* w-aluminum nitride, Ca_Al–Hᵢ, charge +1, spin 1/2, about C1 symmetry, nucleus: N with 4 Al at 1.86 to 1.90 Å, 2.8 Å from the atom with the most spin: r2SCAN on HSE06 geometries (remark: in a test radical the isotropic part was over 25% off the all-electron value) ¹⁴N isotropic hyperfine coupling constant 5.11 MHz, dipolar hyperfine coupling T of ¹⁴N (A∥ = A_iso + 2T) 3.67 MHz